{"formula": "monoclinic Ga2O3", "case": "vacancy–Li defect pair (VO–LiGa), charge +1, spin 1/2, on the Ga site with 4 O at a mean 1.84 Å and the O site with 3 Ga at a mean 1.91 Å, about C1 symmetry, nucleus: Ga with 4 O at 1.83 to 1.86 Å, 3.34 Å from the atom with the most spin", "xc": "DFT-HSE06", "remark": "the isotropic part lacks core polarization", "A_iso(⁶⁹Ga) [MHz]": -16.6, "⁶⁹Ga anisotropic hyperfine parameter b (A∥ = a + 2b) [MHz]": 0.47}
{"formula": "GaN", "case": "interstitial Rh (Rh_i), in the q = -1 charge state", "xc": "DFT-r2SCAN", "N Bader charge (one atom, 2.9 Å from the defect center) [e]": -1.58, "q_Bader(N) averaged over 3 atoms 3.3 Å from the defect center [e]": -1.61, "q_Bader(N) averaged over 2 atoms 3.5 Å from the defect center [e]": -1.61, "Ga Bader charge (one atom, 3.6 Å from the defect center) [e]": 1.60, "Ga Bader charge (one atom, 3.7 Å from the defect center) [e]": 1.60}
{"formula": "reaction Rh(Me-amd)(CO)2* → Rh(CO)2* + Me-amd* on Rh(111) precovered with 5.1 C2H5 per nm²", "case": "1.57 nm² cell, Me-amd: N,N'-dimethylacetamidinate", "xc": "harmonic transition-state theory on r²SCAN+rVV10//rev-vdW-DF2", "remark": "the same calculation in rev-vdW-DF2 missed its lab check on clean surfaces' barriers; a ligand is bound by another atom than usual; no saddle, and the path may rise further; the slab's lower magnetic state isn't used; may be too fast, as any rise to the separated fragments isn't counted", "base-10 logarithm of the forward reaction rate constant in s⁻¹ at 200 °C": -2.8, "base-10 logarithm of the forward reaction rate constant in s⁻¹ at 300 °C": -0.3, "base-10 logarithm of the forward reaction rate constant in s⁻¹ at 400 °C": 1.5}
{"formula": "nitrided SiO2 on the 4H-SiC{0001} faces", "case": "O atom (bonded to 3 Si at 1.76 to 1.79 Å; 4.5 Å from the defect's centre; 5.4 Å into the amorphous SiO2 from the interface at the Si face (0001) of 4H-SiC) at an O vacancy (charge +2; 2.3 Å into the amorphous SiO2 from the interface at the C face (000-1) of 4H-SiC) in a stack", "xc": "PBEsol ΔSCF on HSE06 geometries", "remark": "atoms' shifts narrowly missed their lab check; one small model of the interface; not converged with the cell's size", "XPS binding-energy shift of O 1s from the same atom's defect-free value [eV]": 3.36, "O 1s chemical shift due to initial-state effects, relative to the same atom in the defect-free system [eV]": 3.77}
{"formula": "surface reaction Ir(CH2CHCH2)(CO)3_ads → Ir(CH2CCH2)(CO)3_ads + H_ads on Ir(211) with 5.5 × 10¹⁴ cm⁻² of preadsorbed H", "case": "1.82 nm² of surface per periodic cell", "xc": "harmonic transition-state theory on RPBE//rev-vdW-DF2", "remark": "an adsorbed state may be short-lived; it may split as it lands; may be too fast, as any rise to the separated fragments isn't counted", "base-10 logarithm of the forward reaction rate constant in s⁻¹ at 200 °C": 5.6, "base-10 logarithm of the forward reaction rate constant in s⁻¹ at 300 °C": 6.7, "base-10 logarithm of the forward reaction rate constant in s⁻¹ at 400 °C": 7.5}
{"formula": "H-Ge(111) surface with each top Ge atom singly terminated", "case": "etch step (*Ge)SiBr3 + HF(g) → *GeH + SiBr3F(g) (HF breaking the last Si-Ge back bond), computational cell spanning 1.25 nm² in the surface plane", "xc": "transition-state theory on rev-vdW-DF2//r²SCAN+rVV10", "remark": "r2SCAN+rVV10 missed its lab check on barriers", "log10 of the elementary-step rate per free surface site in s⁻¹ from the gas at p = 1 Torr and T = 25 °C": -22.2, "log10 of the elementary-step rate per free surface site in s⁻¹ from the gas at p = 1 Torr and T = 250 °C": -11.6, "log10 of the elementary-step rate per free surface site in s⁻¹ from the gas at p = 1 Torr and T = 600 °C": -5.8, "log base 10 of the per-second reaction rate constant of the adsorbed species at 25 °C": -16.3, "log base 10 of the per-second reaction rate constant of the adsorbed species at 250 °C": -4.5}
{"formula": "amorphous WO3", "case": "reaction W-O + H2S → W-SH + H-O of one molecule with one W-O bond, at one 1.7 Å bond picked for a low transition state, with the attacked W bonded to 4 O, and the leaving O to 1 W", "xc": "transition-state theory on r²SCAN+rVV10", "remark": "not checked against measurements; a learned potential made the glass; other bonds change too; its cells are open ones, with large voids; may be several orders of magnitude too high; the search is unsure in glasses with a metal; the attacked bond doesn't fully break; no tunnelling or back reaction", "log₁₀ of the pseudo-first-order rate constant per bond in s⁻¹, in equilibrium with gas at 1 bar and 25 °C": 4.9}
{"formula": "rearranged bare m-HfO2 (001)", "case": "one impact of a neutral 25 eV Ar atom, θ = 0°, aim point 0.1 Å from the topmost Hf atom, impact parameters 1.72 Å to O at the top and 0.10 Å to Hf at 0.9 Å below the top, T = 0 K, at peak force on the projectile", "xc": "r²SCAN+rVV10 on r²SCAN geometries", "remark": "not checked against measurements; one trajectory, not a mean", "relative potential energy (reference: substrate at rest, projectile far from the surface) [eV]": 20.13}
{"formula": "a Ga vacancy near the interface of pseudomorphic Al0.25Ga0.75N on GaN(0001)", "case": "6.1 Å into the Al0.25Ga0.75N from interface 2, the N face, (000-1), of GaN against Al0.25Ga0.75N, at a site bonded to 4 N, Fermi level at the VBM of GaN, against α-Ga", "xc": "DFT-r2SCAN", "remark": "one site in one model; a broken-symmetry spin state; not checked against measurements", "ΔHf (q = +1) [eV]": 7.51}
{"formula": "gaseous SnMe3(acac)", "case": "name: (acetylacetonato)trimethyltin", "xc": "binary-encounter-Bethe (BEB) theory on G0W0 levels//ωB97X-D3(BJ)", "remark": "not checked against measurements", "electron-impact ionization rate constant (Maxwellian EEDF, Te = 2 eV) [m³/s]": 8.2e-16, "electron-impact ionization rate constant (Maxwellian EEDF, Te = 3 eV) [m³/s]": 6.3e-15, "electron-impact ionization rate constant (Maxwellian EEDF, Te = 5 eV) [m³/s]": 4e-14, "electron-impact ionization rate constant (Maxwellian EEDF, Te = 10 eV) [m³/s]": 2.1e-13}
{"formula": "ML SnSe2 atop polar ML CuBiP2Se6", "case": "cells: √3×√3 on 1×1, rotation: 30°, strained to fit: polar layer, its dipole: toward SnSe2, its contact side: with Cu", "xc": "r²SCAN+rVV10", "remark": "not checked against measurements", "valence band maximum relative to the vacuum above (at 0.50 of the way from Γ to M in the supercell's folded zone) [eV]": -5.869, "fraction of the VBM state localized on layer 1 from the bottom [%]": 98, "fraction of the VBM state localized on layer 2 from the bottom [%]": 2, "conduction band minimum relative to the vacuum above, at M in the supercell's folded zone [eV]": -5.211, "fraction of the CBM state localized on layer 1 from the bottom [%]": 6, "fraction of the CBM state localized on layer 2 from the bottom [%]": 94}
{"formula": "W diffusion along the coincidence interface of Ir(111) with Si-terminated 3C-SiC(111)", "case": "matched at 4:3 surface cells, rotated by 30°, SiC strained by 1.9% and 1.9%", "xc": "RPBE", "remark": "the same calculation in r2SCAN missed its lab check; an idealized interface", "Q along [-101] (formation + migration) [eV]": 4.14, "Q along [1-21] (formation + migration) [eV]": 4.14, "activation energy in the easiest direction minus the bulk value [eV]": -0.44, "activation energy in the easiest direction minus the bulk value, plus the segregation energy [eV]": -0.50}